First-principles data

We ran HSE06 hybrid DFT on N_O near the SiO2/GaN polar-face interfaces (2.3 Å into the amorphous SiO2 from interface 1, the Ga face, (0001), of GaN against SiO2, at a site bonded to 2 Si) (remark: one site in one model) and found that its net spin moment of the cell at charge +1 is 2 Bohr magnetons, its N–Si bond length, the shortest bond of the N atom, in charge state +1 is 1.793 Å, its IAO atomic charge of N for the defect in charge state +1 is -0.34 e and its largest Hirshfeld-projected spin on any one atom, an N atom, charge state +1 is 1.55 Bohr magnetons. When V_Si near the fully strained Si0.5Ge0.5/Si(001) heterointerface (4.8 Å into the Si from interface 1, at a site bonded to 4 Si) is calculated with HSE06 hybrid DFT (remark: one site in one model), the net spin moment of the cell at charge -1 is 1 Bohr magnetons, the smallest Si-Si interatomic distance across the vacant site (charge state -1) is 2.81 Å and the largest Hirshfeld-projected spin on any one atom, an Si atom, charge state -1 is 0.43 Bohr magnetons. We ran HSE06 hybrid DFT on near-interfacial oxygen vacancy in the GeO2/Ge(111) system (3.0 Å into the amorphous GeO2 from interface 1, at a site bonded to 2 Ge) (remark: one site in one model) and found that its net spin moment of the cell at charge +2 is 0.00 Bohr magnetons and its smallest Ge-Ge interatomic distance across the vacant site (charge state +2) is 5.52 Å. When silver interstitial close to the amorphous Al2O3/amorphous InGaZn4O7 interface (0.1 Å into the amorphous InGaZn4O7 from interface 1, bonded to 4 O at charge +3, bonded to 4 O + 1 Zn at charge +1) is calculated with HSE06 hybrid DFT (remark: one site in one model; its depth differs with its charge), the net spin moment of the cell at charge +3 is 0.00 Bohr magnetons, the Ag–O bond length, the shortest bond of the Ag atom, in charge state +3 is 1.905 Å and the IAO atomic charge of Ag for the defect in charge state +3 is 1.32 e. We ran HSE06 hybrid DFT on V_O with added H near the a-Hf0.5Zr0.5O2/a-SiO2 interface (0.3 Å into the amorphous Hf0.5Zr0.5O2 from interface 1) (remark: one site in one model; the passivant doesn't stay bonded at the defect) and found that its net spin moment of the cell at charge +3 is 0.00 Bohr magnetons, its H–O bond length, the shortest bond of the H atom, in charge state +3 is 0.976 Å and its IAO atomic charge of H for the defect in charge state +3 is 0.39 e. When a Si vacancy near the interface of SiO2 on relaxed Si0.25Ge0.75(001) (8.0 Å into the Si0.25Ge0.75 from interface 1, at a site bonded to 3 Ge + 1 Si) is calculated with HSE06 hybrid DFT (remark: one site in one model), the net spin moment of the cell at charge -2 is 0.00 Bohr magnetons and the smallest Ge-Ge interatomic distance across the vacant site (charge state -2) is 3.13 Å. We ran HSE06 hybrid DFT on a near-interface V_Ga for SiO2 on polar-face Al0.25Ga0.75N (3.2 Å into the Al0.25Ga0.75N from interface 1, the metal face, (0001), of Al0.25Ga0.75N against SiO2, at a site bonded to 4 N) (remark: one site in one model) and found that its net spin moment of the cell at charge -2 is 1 Bohr magnetons, its smallest N-N interatomic distance across the vacant site (charge state -2) is 3.48 Å and its largest Hirshfeld-projected spin on any one atom, an N atom, charge state -2 is 0.79 Bohr magnetons. We ran HSE06 hybrid DFT on V_Ga + 2 H near the Al2O3/GaN(0001) interface (3.4 Å into the GaN from interface 1, the Ga face, (0001), of GaN against Al2O3) (remark: one site in one model) and found that its net spin moment of the cell at charge +1 is 0.00 Bohr magnetons. We ran HSE06 hybrid DFT on an O vacancy with 2 N in place of 2 O beside it near the interface of amorphous HfO2 on amorphous In2O3 (1.0 Å into the amorphous HfO2 from interface 1) (remark: one site in one model; the defect moves or rebonds away from this site) and found that its net spin moment of the cell at charge +1 is 1 Bohr magnetons and its largest Hirshfeld-projected spin on any one atom, an N atom, charge state +1 is 0.71 Bohr magnetons. We ran HSE06 hybrid DFT on an O vacancy with 2 Al occupying the place of 2 neighboring Hf in the interfacial region of amorphous HfO2 on amorphous InGaZnO4 (5.7 Å into the amorphous HfO2 from interface 1) (remark: one site in one model) and found that its net spin moment of the cell at charge +2 is 0.00 Bohr magnetons. We ran HSE06-D3(BJ) on r2SCAN+rVV10 geometries on one N atom on a suspended h-BN monolayer with a V_B whose 3 rim atoms are O-substituted (at the transition state for passing through) (remark: the highest hop lies on one face, not in the crossing; the top is a crossing of two spin states, not a saddle; changing places with one of the sheet's atoms may be far easier) and found that its total magnetization is 1 Bohr magnetons, its largest absolute site moment pointing against the main moment, in its PAW sphere is 0.20 Bohr magnetons, its largest local magnetic moment (magnitude, within the PAW sphere) is 0.91 Bohr magnetons and its calculated Γ-point band gap (71-atom sheet supercell) is 1.92 eV. When P on Si's site with added H near the interface of SiO2 on the polar faces of 4H-SiC (5.8 Å into the 4H-SiC from interface 1, the Si face, (0001), of 4H-SiC against SiO2) is calculated with HSE06 hybrid DFT (remark: one site in one model), the net spin moment of the cell at charge +1 is 1 Bohr magnetons and the largest Hirshfeld-projected spin on any one atom, an P atom, charge state +1 is 0.36 Bohr magnetons. When interstitial O near the interface of amorphous ZrO2 on amorphous Al2O3 (2.7 Å into the amorphous Al2O3 from interface 1, bonded to 1 Al + 1 O at charge +2, bonded to 2 Al + 1 Zr at charge -2) is calculated with HSE06 hybrid DFT (remark: one site in one model), the net spin moment of the cell at charge +1 is 1 Bohr magnetons, the O–O bond length, the shortest bond of the O atom, in charge state +1 is 1.293 Å, the IAO atomic charge of O for the defect in charge state +1 is -0.20 e and the largest Hirshfeld-projected spin on any one atom, an O atom, charge state +1 is 0.48 Bohr magnetons. When an O vacancy with added N near the interface of amorphous Al2O3 on β-Ga2O3(-201) (0.7 Å into the amorphous Al2O3 from interface 2) is calculated with HSE06 hybrid DFT (remark: one site in one model; the defect moves or rebonds away from this site), the net spin moment of the cell at charge +3 is 0.00 Bohr magnetons, the N–O bond length, the shortest bond of the N atom, in charge state +3 is 1.420 Å and the IAO atomic charge of N for the defect in charge state +3 is -0.18 e. We ran RPBE-D3(0) on r2SCAN+rVV10 geometries on one NO molecule on free-standing monolayer 1H-MoS2 with a vacancy of one Mo and all its six S neighbours (in its physisorption well) (remark: the molecule can also react with the sheet) and found that its total magnetization is 6.72 Bohr magnetons. When an O vacancy with 2 N in place of 2 O beside it near the interface of amorphous SiO2 on β-Ga2O3(-201) (1.0 Å into the β-Ga2O3 from interface 1) is calculated with HSE06 hybrid DFT (remark: one site in one model; involves a charge at which two N have bonded as N2 or its anion; the defect moves or rebonds away from this site), the net spin moment of the cell at charge +3 is 1 Bohr magnetons and the largest Hirshfeld-projected spin on any one atom, an N atom, charge state +3 is 0.38 Bohr magnetons. When near-interfacial arsenic vacancy in the HfO2/GaAs(110) system (0.9 Å into the GaAs from interface 1, the upper (110) face of GaAs against HfO2, at a site bonded to 3 Ga + 1 Hf) is calculated with HSE06 hybrid DFT (remark: one site in one model), the net spin moment of the cell at charge +3 is 0.00 Bohr magnetons and the d_min(Ga-Hf) across the vacancy, q = +3 is 3.24 Å. We ran HSE06 hybrid DFT on an O vacancy with 2 added H near the a-HfO2/a-SiO2 interface (model 2) (1.0 Å into the amorphous HfO2 from interface 1) (remark: one site in one model; the passivant doesn't stay bonded at the defect) and found that its net spin moment of the cell at charge +4 is 0.00 Bohr magnetons. We ran HSE06 hybrid DFT on the (V_O + H) complex near the SiO2/Si0.75Ge0.25(001) interface with Si0.75Ge0.25 coherently strained to Si (0.3 Å into the Si0.75Ge0.25 from interface 1) (remark: one site in one model) and found that its net spin moment of the cell at charge +1 is 0.00 Bohr magnetons, its H–Si bond length, the shortest bond of the H atom, in charge state +1 is 1.667 Å and its IAO atomic charge of H for the defect in charge state +1 is -0.16 e. When a near-interface V_Ga at Al2SiO5/GaN(0001) (0.8 Å into the GaN from interface 1, the Ga face, (0001), of GaN against Al2SiO5, at a site bonded to 3 N + 1 O) is calculated with HSE06 hybrid DFT (remark: one site in one model), the net spin moment of the cell at charge -2 is 1 Bohr magnetons, the d_min(O-N) across the vacancy, q = -2 is 3.19 Å and the largest Hirshfeld-projected spin on any one atom, an N atom, charge state -2 is 0.76 Bohr magnetons. When H-containing S_Si complex near the interface of HfO2/SiO2 on Si0.75Ge0.25(001) coherently strained to Si (2.5 Å into the Si0.75Ge0.25 from interface 1, the upper (001) face of Si0.75Ge0.25 against SiO2) is calculated with HSE06 hybrid DFT (remark: one site in one model), the net spin moment of the cell at charge +1 is 0.00 Bohr magnetons. We ran rev-vdW-DF2 on r2SCAN+rVV10 geometries on one He atom on free-standing monolayer 1H-MoS2 with a vacancy of one Mo and all its six S neighbours (at the transition state for passing through) and found that its total magnetization is 6 Bohr magnetons. We ran HSE06 hybrid DFT on Hf-site C near the a-HfO2/a-InGaZn4O7 interface (1.2 Å into the amorphous HfO2 from interface 1, at a site bonded to 5 O) (remark: one site in one model) and found that its net spin moment of the cell at charge +1 is 1 Bohr magnetons, its C–O bond length, the shortest bond of the C atom, in charge state +1 is 1.251 Å, its IAO atomic charge of C for the defect in charge state +1 is 0.75 e and its largest Hirshfeld-projected spin on any one atom, an O atom, charge state +1 is 0.72 Bohr magnetons. When interstitial Si near the interface of Si4O5N2 on Si(001) (1.2 Å into the Si from interface 1, bonded to 1 N + 1 O + 1 Si at charge +2, bonded to 1 N + 3 Si at charge 0) is calculated with HSE06 hybrid DFT (remark: one site in one model), the net spin moment of the cell at charge +2 is 0.00 Bohr magnetons, the Si–O bond length, the shortest bond of the Si atom, in charge state +2 is 1.792 Å and the IAO atomic charge of Si for the defect in charge state +2 is 0.65 e. We ran HSE06+D3(BJ) on interstitial oxygen close to the interface of a-HfO2 on 1L MoS2 (0.1 Å into the monolayer MoS2 from interface 2, bonded to 3 Hf at charge +2, bonded to 3 Hf at charge -2) (remark: one site in one model; its depth differs with its charge) and found that its net spin moment of the cell at charge -1 is 1 Bohr magnetons, its O–Hf bond length, the shortest bond of the O atom, in charge state -1 is 2.116 Å, its IAO atomic charge of O for the defect in charge state -1 is -0.69 e and its largest Hirshfeld-projected spin on any one atom, an O atom, charge state -1 is 0.67 Bohr magnetons. We ran HSE06 hybrid DFT on oxygen interstitial close to the amorphous La2O3/amorphous SiO2 interface (3.3 Å into the amorphous La2O3 from interface 1, bonded to 3 La + 1 O at charge 0, bonded to 4 La at charge -2) (remark: one site in one model) and found that its net spin moment of the cell at charge 0 is 0.00 Bohr magnetons, its O–O bond length, the shortest bond of the O atom, in charge state 0 is 1.454 Å and its IAO atomic charge of O for the defect in charge state 0 is -0.45 e. When a silicon vacancy close to the Si(001)/Si3N4 interface (5.4 Å into the Si from interface 1, at a site bonded to 4 Si) is calculated with HSE06 hybrid DFT (remark: one site in one model), the net spin moment of the cell at charge +2 is 0.00 Bohr magnetons and the smallest Si-Si interatomic distance across the vacant site (charge state +2) is 2.80 Å. When interstitial hydrogen close to the interface of SiO2 with the (001) face of silicon (model 2) (7.0 Å into the Si from interface 2, bonded to 2 Si at charge +1, bonded to 1 Si at charge -1) is calculated with HSE06 hybrid DFT (remark: one site in one model), the net spin moment of the cell at charge +1 is 0.00 Bohr magnetons, the H–Si bond length, the shortest bond of the H atom, in charge state +1 is 1.595 Å and the IAO atomic charge of H for the defect in charge state +1 is -0.14 e. When oxygen interstitial close to the amorphous Al2O3/amorphous In3GaZn2O8 interface (3.6 Å into the amorphous Al2O3 from interface 1, bonded to 1 Al + 1 In + 1 O at charge +1, bonded to 3 Al at charge -2) is calculated with HSE06 hybrid DFT (remark: one site in one model; its depth differs with its charge), the net spin moment of the cell at charge +1 is 1 Bohr magnetons, the O–O bond length, the shortest bond of the O atom, in charge state +1 is 1.301 Å, the IAO atomic charge of O for the defect in charge state +1 is -0.23 e and the largest Hirshfeld-projected spin on any one atom, an O atom, charge state +1 is 0.52 Bohr magnetons. We ran HSE06 hybrid DFT on an O vacancy near the interface of orthorhombic HfO2(100) on amorphous Al2O3 (1.0 Å into the amorphous Al2O3 from interface 2, at a site bonded to 2 Al + 1 Hf) (remark: one site in one model) and found that its net spin moment of the cell at charge +1 is 1 Bohr magnetons, its smallest Al-Al interatomic distance across the vacant site (charge state +1) is 3.15 Å and its largest Hirshfeld-projected spin on any one atom, an Al atom, charge state +1 is 0.36 Bohr magnetons. When Br (one atom) on suspended graphene with a 21.8° tilt boundary of pentagons and heptagons (where it lands) is calculated with r2SCAN+rVV10 (remark: the spin state depends on the k-mesh), the total magnetization is 0.98 Bohr magnetons. When a Si dangling bond (backed by three O) with Al in place of the Si near the interface of SiO2 on Si0.5Ge0.5(001) strained to Si (3.2 Å into the amorphous SiO2 from interface 2) is calculated with HSE06 hybrid DFT (remark: one site in one model), the net spin moment of the cell at charge 0 is 0.00 Bohr magnetons, the Al–O bond length, the shortest bond of the Al atom, in charge state 0 is 1.666 Å and the IAO atomic charge of Al for the defect in charge state 0 is 1.52 e.